* MgFe2PdO6 (R3): r2SCAN+U and HSE06 (remark: signs depend on the cell's orientation) piezoelectric matrix element e11 (stress-charge form) -0.21 C/m², piezoelectric matrix element e14 (stress-charge form) -0.03 C/m², piezoelectric matrix element e15 (stress-charge form) 0.00 C/m², piezoelectric matrix element e22 (stress-charge form) 0.02 C/m², piezoelectric matrix element e31 (stress-charge form) -0.27 C/m², piezoelectric matrix element e33 (stress-charge form) 0.29 C/m²
* KBiO₂ (C2/c, monoclinic), temperature: 300 K: DFT-r2SCAN wavenumber below which vibrational modes carry 50% of the heat current 33 cm^-1, wavenumber below which vibrational modes carry 90% of the heat current 265 cm^-1
* LiSr2SiO4F (P21/m), electrons: HSE06 + SOC 600 K Seebeck coefficient when doped to 1e+18 carriers per cubic centimeter -486 uV/K, 600 K Seebeck coefficient when doped to 1e+19 carriers per cubic centimeter -291 uV/K, 600 K Seebeck coefficient when doped to 1e+20 carriers per cubic centimeter -119 uV/K
* BaMgTe₂O₇ (Ama2, orthorhombic): DFT-r2SCAN frequency of the strongest IR mode 418 cm^-1, intensity of the strongest IR band 980 km/mol, sum of infrared (IR) band intensities 7430 km/mol, highest longitudinal-optic (LO) polar mode frequency 813 cm^-1